r²SCAN run on monoclinic AgZnPdF6 (C2/c) finished: vibrational free energy (50 K) = 43 meV/atom, vibrational free energy (100 K) = 40 meV/atom, vibrational free energy (200 K) = 24 meV/atom, vibrational free energy (298 K) = -2 meV/atom, vibrational free energy (600 K) = -120 meV/atom, vibrational free energy (1000 K) = -335 meV/atom
r²SCAN run on monoclinic Zn3TeS2 (Cc), at 600 K finished: lattice thermal conductivity within one 100 nm grain (a) = 3.2 W/(m K), lattice thermal conductivity within one 100 nm grain (b) = 2.8 W/(m K), lattice thermal conductivity within one 100 nm grain (c) = 3.1 W/(m K)
r²SCAN run on SrYO(BO3) (Pnma), at 300 K finished: lattice thermal conductivity within one 100 nm grain (a) = 2.2 W/(m K), lattice thermal conductivity within one 100 nm grain (b) = 3.8 W/(m K), lattice thermal conductivity within one 100 nm grain (c) = 2.2 W/(m K)
r²SCAN run on cubic V4SiSe8 (F-43m) finished: energy of formation = -0.85 eV per atom